{"formula": "homogeneous gas-phase protolytic reaction between CoCl2 and H2O2 producing Co(OOH)Cl and HCl", "xc": "ωB97X-D3(BJ)", "Co-O distance (new bond in the first product) [Å]": 1.81, "Co-O Mayer bond order (new bond in the first product)": 1.10, "Hirshfeld charge on the Co in the first product [e]": 0.46, "H-Cl distance (new bond in the second product) [Å]": 1.28, "H-Cl Mayer bond order (new bond in the second product)": 0.99}